Computed values

| crystal | symmetry | system | theory | result |
|---|---|---|---|---|
| Ba2AsVN4 | P4mm | on the lattice of Ba2SbVN4 | r2SCAN | mean nearest-neighbour distance 2.139 angstrom; mean distance between the arsenic site and the 5 closest atoms 2.122 angstrom |
| InAlS2Se | Cmc2_1 | +3% biaxial strain in the (010) plane, other dimensions held | HSE06+D3 | mean nearest-neighbour distance 2.357 angstrom; shortest Al nearest-neighbour distance 2.241 angstrom; first-shell Al bond distance (max.) 2.437 angstrom |